DFT results

| Compound | System | Theory | Remark | Result |
|---|---|---|---|---|
| diamond cubic Si | B<sub>Si</sub>-Pt<sub>Si</sub> complex, charge 0, Cs but nearly C3v symmetry, local vibrational mode: the highest of 2, mainly a stretch of Si-B | RPBE at r2SCAN's lattice | - | harmonic vibrational frequency (64-site supercell, single k-point) 644 1/cm |
| OH-terminated amorphous SiO<sub>2</sub> (4.1 OH nm⁻²) | band of the bend of OH bonded to Si (mixed with the Si-O stretch of OH bonded to Si; motion of the slab's own bonds; the 4th highest in wavenumber of 4 such; one mode per cell) at the reacting site after the step O-H* + O-MoCl4* → (O)2MoCl3* + HCl (earlier: MoCl5 binds at O-H and loses Cl as HCl), computational cell 1.5 nm² in area | PBEsol | such values missed their lab check in r2SCAN+rVV10; one small patch, and a learned potential made the glass; the product may have lower forms | harmonic vibrational frequency 870 1/cm |